DFT results

* cubic magnesium oxide (MgO) in Fm-3m, Na atom occupying a Mg lattice site neighboring a Ti atom occupying a Mg lattice site, charge 0, spin 1/2, about Cs symmetry, nucleus: Mg with 6 O at 2.08 to 2.13 Å, 2.98 Å from the atom with the most spin, mean of 2 alike: DD-PBE0 on HSE06 geometries (remark: the isotropic part lacks core polarization) isotropic part of the ²⁵Mg hyperfine tensor -0.36 MHz, b(²⁵Mg) = (A∥ − a)/2 -0.16 MHz